Computed values

Q: What does r2SCAN+rVV10 give for MoCl5 adsorbed on a full inhibitor layer of bis(dimethylamino)dimethylsilane (bound by SiMe2(NMe2)2 + H* → SiC4H12N* + C2H7N; 1.8 per nm²), less one molecule per cell, on amorphous Al2O3 with 7.2 OH per nm² (1.11 nm² cell) (remark: one patch of a glass that a learned potential made; the slab has a lower form)?
A: The d(Cl_ads–H_surf), shortest is 2.52 Å, the d(Mo_ads–O_surf), shortest is 2.15 Å, the elevation of the precursor's Mo above the highest non-hydrogen atom of the undisturbed layer is -0.2 Å and the net Bader charge of the adsorbed molecule is -0.18 e.

Q: What does r2SCAN+rVV10 give for MoO2Cl2 adsorbed on a full inhibitor layer of trimethoxy(propyl)silane (bound by Si(nPr)(OMe)3 + H* → SiC5H13O2* + CH4O; 1.6 per nm²), less one molecule per cell, on amorphous Ta2O5 with 4.7 OH per nm² (1.27 nm² cell) (remark: one patch of a glass that a learned potential made; the slab has a lower form)?
A: The d(Cl_ads–H_surf), shortest is 2.34 Å, the d(O_ads–H_surf), shortest is 1.75 Å, the d(Mo_ads–O_surf), shortest is 2.14 Å, the elevation of the precursor's Mo above the highest non-hydrogen atom of the undisturbed layer is 0.5 Å and the net Bader charge of the adsorbed molecule is -0.11 e.

Task: estimate the r2SCAN+rVV10 result for HfCl4 adsorbed on a full inhibitor layer of butylamine (bound by BuNH2 → C4H11N*; 1.7 per nm²), less one molecule per cell, on non-crystalline Si$_{3}$N$_{4}$ with 4.3 surface NH$_{2}$ and 4.3 surface NH per square nanometer (slab cell with a surface area of 1.16 nm²) (remark: one patch of a glass that a learned potential made; the slab has a lower form).
Answer: d(Cl_ads–H_surf), shortest 2.15 Å, d(Hf_ads–N_surf), shortest 2.16 Å, elevation of the precursor's Hf above the highest non-hydrogen atom of the undisturbed layer -1.9 Å and net Bader charge of the adsorbed molecule -0.26 e

Task: estimate the r2SCAN+rVV10 result for SiHCl3 adsorbed on amorphous SiO$_{2}$ with a methylated surface, used as a model of SiOCH, having 2.8 Si-CH$_{3}$ and 1.4 OH per square nanometer (slab cell with a surface area of 1.45 nm²) (remark: one patch of a glass that a learned potential made; the slab may have a lower form).
Answer: d(Cl_ads–H_surf), shortest 2.70 Å and net Bader charge of the adsorbed molecule 0.01 e

Q: What does r2SCAN+rVV10 give for HfCl4 adsorbed on a full inhibitor layer of benzenethiol (bound by PhSH + OH* → C6H5S* + H2O; 4.2 per nm²) on OH-terminated amorphous HfO$_{2}$ (6.7 OH nm⁻²) (slab cell with a surface area of 1.19 nm²) (remark: one patch of a glass that a learned potential made)?
A: The d(Cl_ads–H_surf), shortest is 2.53 Å, the closest approach of the molecule's Hf to any inhibitor S atom is 2.59 Å, the elevation of the precursor's Hf above the highest non-hydrogen atom of the undisturbed layer is -0.7 Å and the net Bader charge of the adsorbed molecule is -0.17 e.

Task: estimate the r2SCAN+rVV10 result for MoCl5 adsorbed on a full inhibitor layer of aniline (bound by aniline + OH* → C6H6N* + H2O; 2.7 per nm²), less one molecule per cell, on model native oxide of Mo: a-MoO$_{3}$, 4.1 OH nm⁻² (slab cell with a surface area of 1.46 nm²) (remark: one patch of a glass that a learned potential made).
Answer: d(Cl_ads–H_surf), shortest 2.38 Å, d(Cl_ads–Mo_surf), shortest 2.66 Å, d(Mo_ads–O_surf), shortest 1.85 Å, elevation of the precursor's Mo above the highest non-hydrogen atom of the undisturbed layer -0.9 Å and net Bader charge of the adsorbed molecule -0.38 e

Q: What does r2SCAN+rVV10 give for SiCl4 adsorbed on amorphous Si2N2O with 1.7 NH2, 3.4 OH and 3.4 NH per nm² (1.18 nm² cell) (remark: one patch of a glass that a learned potential made; the slab has a lower form)?
A: The d(Cl_ads–H_surf), shortest is 2.68 Å and the net Bader charge of the adsorbed molecule is 0.01 e.

Task: estimate the r2SCAN+rVV10 result for MoO2Cl2 adsorbed on a full inhibitor layer of acetic acid (bound by AcOH + OH* → C2H3O2* + H2O; 5.7 per nm²), less one molecule per cell, on wurtzite CoO(0001) with 5.7 bridging OH per nm² (a model of native cobalt oxide) (slab cell with a surface area of 1.40 nm²).
Answer: d(Cl_ads–H_surf), shortest 2.42 Å, d(O_ads–Co_surf), shortest 1.87 Å, d(Mo_ads–O_surf), shortest 2.05 Å, elevation of the precursor's Mo above the highest non-hydrogen atom of the undisturbed layer -0.7 Å and net Bader charge of the adsorbed molecule -0.28 e

Q: What does r2SCAN+rVV10 give for MoO2Cl2 adsorbed on a full inhibitor layer of bis(dimethylamino)dimethylsilane (bound by SiMe2(NMe2)2 + 2 H* → SiC4H13N* + C2H7N; 2.0 per nm²), less one molecule per cell, on amorphous WO3 with 4.1 OH per nm² (a model of tungsten's native oxide) (1.46 nm² cell) (remark: one patch of a glass that a learned potential made)?
A: The d(Cl_ads–H_surf), shortest is 1.99 Å, the d(O_ads–W_surf), shortest is 2.16 Å, the d(Mo_ads–O_surf), shortest is 1.84 Å, the elevation of the precursor's Mo above the highest non-hydrogen atom of the undisturbed layer is -1.4 Å and the net Bader charge of the adsorbed molecule is -0.33 e.